According to SOGGA, a (010) slab of η-AuSn4 in Ccce, no. 68 (5.9 Å film) has a calculated band gap of 0.00 eV.